First-principles data

MnCr2Te4 in Fd-3m, #227 by r²SCAN+rVV10 => net magnetic moment 1.57 μB/atom
WNi4Ru in F-43m, #216 by r²SCAN => net magnetic moment 0.33 μB/atom
MnNiPt3 in Cmcm by r²SCAN => net magnetic moment 0.00 μB/atom
Tl3MgNi2F9 in P-3m1, #164 by r²SCAN+U => net magnetic moment 0.00 μB/atom
Ca6GaSi2 in Immm, #71 by r²SCAN => net magnetic moment 0.17 μB/atom
Na2CuP4O12 in C2/c, #15 by r²SCAN => net magnetic moment 0.05 μB/atom
HfTiFeIr in F-43m by r²SCAN => net magnetic moment 0.25 μB/atom
CsCuUTe3 in Cmcm by r²SCAN+rVV10 => net magnetic moment 0.00 μB/atom
GdV2O4 in C2, #5 by r²SCAN+U => net magnetic moment 0.00 μB/atom
TaFe2Ni9 in P4/mmm by r²SCAN => net magnetic moment 0.00 μB/atom
CuZnPtO4 in Imma, #74 by r²SCAN => net magnetic moment 0.00 μB/atom
Co2Pt in C2/m, #12 by r²SCAN => net magnetic moment 1.45 μB/atom
Cs4NaNp3Se8 in R-3m by r²SCAN+rVV10 => net magnetic moment 0.62 μB/atom
ScI2 in P63mc by r²SCAN+rVV10 => net magnetic moment 0.16 μB/atom
Cr3MoSe8 in Pm, #6 by r²SCAN+rVV10 => net magnetic moment 0.00 μB/atom
GeVTe6 in C2/m by r²SCAN+rVV10 => net magnetic moment 0.00 μB/atom